Simulation summary

## reaction HfCpCl3* → HfCl3* + (Cp)* on Si-terminated HfSi(210) (axes b < c < a)
rev-vdW-DF2 results
remark: DFT didn't follow the whole path
Hf–C distance in the transition state, breaking bond: 3.24 Å
imaginary frequency of the transition state (magnitude, rigid slab): 81 cm-1
Bader charge on the adsorbate in the transition state (net): -0.87 e
zero-point energy contribution to the forward activation barrier: -0.08 eV